r2SCAN predicts that Hg<sub>2</sub>AlGa<sub>3</sub>Se<sub>4</sub> (mercury aluminum gallium selenide) (space group No. 8) has a ΔE<sub>f</sub> of -0.56 eV atom⁻¹.